Calculated properties

As measured, unstrained GaSe (hexagonal, P63/mmc) has a band gap of 2.09 eV. Calculations on GaSe [P63/mmc] (on the lattice of GaS) with PBE0 yield a computed band gap of 2.4 eV.
With optB88-vdW, we obtain for Zr4Se3S5 [Cm] a computed band gap of 0.6 eV.
Calculations on Sc2HfIr2 [#164] (+2.25% axial strain in the [11-20] direction) with BLYP yield a computed band gap of 0.0 eV.
With optB86b-vdW, we obtain for NbMoCN [#160] (under 10 GPa) a computed band gap of 0.0 eV.
Calculations on TiPd2 [#139] (+3% axial strain in the [100] direction) with WC+SOC yield a computed band gap of 0.0 eV.
Calculations on Ca2Pt5AuAl4 [#65] with HSE12 yield a computed band gap of 0.0 eV.
With GW (G₀W₀@r2SCAN), we obtain for MgZn2S3 [#157] a computed band gap of 4.0 eV.
Calculations on ordered Sr0.5Ca0.5Cu [#225] with r2SCAN+SOC yield a computed band gap of 0.0 eV.
Calculations on Ca4N2ClI [#166] (-1.2% equibiaxial strain in (11-20)) with DD-RSH-CAM+SOC yield a computed band gap of 3.8 eV.
With WC, we obtain for Y2CuAl [#225] a computed band gap of 0.0 eV.
Calculations on HfPdGeSi [Pmn21] (on the lattice of TiPdGeSi) with HSE12 yield a computed band gap of 0.0 eV.
With HSE06, we obtain for Ca8SnGeP2 [#139] (under 1 GPa) a computed band gap of 0.0 eV.
Calculations on MgAgCl3 [#162] (-1.2% equibiaxial strain in (11-20)) with r2SCAN+D4+SOC yield a computed band gap of 3.6 eV.
Experiment gives MgSe (zinc blende, F-43m) a band gap of 4.05 eV (300 K). With GGA-PBEsol, we obtain for magnesium selenide (MgSe) [#136] a computed band gap of 2.5 eV.
Calculations on ordered Sn0.25Si0.75 [#156] (under 2 GPa) with SCAN (remark: doubtful: the gap is so narrow that the bands may be crossed or inverted) yield a computed band gap of 0.1 eV.
With GGA-PBEsol, we obtain for Cd2ZnSeTe2 [#36] a computed band gap of 0.8 eV.